With r²SCAN, we obtain for KAsTe2 [R3m] a crystal density of 4.720 g/cc, an average nearest-neighbor distance ⟨dNN⟩ of 3.081 angstrom, a unit cell dimension a of 4.265 angstrom, a c-axis lattice parameter of 24.73 angstrom and a mean bond length between the K site and its 6 nearest neighbours of 3.534 angstrom.
Calculations on Hf2TaWSi2 [P-4m2] with WC yield an electronic density of states near the Fermi level (within about 0.4 eV) of 0.413 states/eV per atom.
Calculations on ZnNi6Ta [P-6m2] with HSE06 (remark: doubtful: it includes the strain energy of another functional's geometry) yield a formation energy from the elements of -0.15 eV per atom.
Calculations on Ti2Si [I4/mcm] with GGA-PBEsol yield an electronic density of states near the Fermi level (within about 0.4 eV) of 0.664 states/eV per atom.
With r²SCAN, we obtain for IrPbCsH6 [P3m1] a static dielectric constant of 18.3.
Calculations on Zn2Cd2SeTe3 [P3m1] with GGA-PBEsol yield a formation energy from the elements of -0.39 eV per atom.
Calculations on Al5P4Sb [R3m] ((0001) plane strained biaxially by +1%) with HSE06 yield a calculated VBM–CBM gap of 0.69 eV.
Calculations on AgZnSr [P-6m2] with GGA-PBEsol yield a calculated VBM–CBM gap of 0.00 eV.